{"formula": "BaAu2O4", "sg": "I41/a, #88", "xc": "r2SCAN+D3(BJ)-ATM", "lowest optical phonon at the zone centre (negative if imaginary) [cm⁻¹]": 89.03, "mean electronic relative permittivity": 5.843, "long-wavelength refractive index (mean over directions)": 2.417}
{"formula": "Ru2GeSb", "sg": "Pmc21, #26", "xc": "SOGGA11", "formation energy [eV per atom]": -0.23}
{"formula": "MgB2S4", "sg": "I4/m, #87", "xc": "r²SCAN", "hole mass (harmonic mean over directions) [m_e]": 0.666}
{"formula": "ordered ZnS0.4Se0.4Te0.2", "sg": "R3m, #160", "case": "+3% equibiaxial strain in (10-10)", "xc": "SG4", "volume [Å³ per atom]": 22.9}